Computed values

crystal, method, shortest interatomic distance to Rh at the top of the lowest hopping barrier [angstrom], "adatom z coordinate at the saddle point of the easiest hop, with the clean surface's topmost atom at z = 0 [angstrom]", net atomic charge from Bader analysis at the saddle of the easiest hop [e], magnitude of the Hirshfeld atomic spin population N↑ − N↓ of the adatom at the easiest hop's saddle point [μ_B]
single Hf atom adsorbed on Rh(111), GGA-PBEsol, 2.34, 1.85, 1.24, 0.00